Q: What does vdW-DF-cx give for IrNi2Si4 (iridium nickel silicide) (R-3m)?
A: The density of states within about 0.2 eV of the Fermi level is 0.306 states/eV per atom.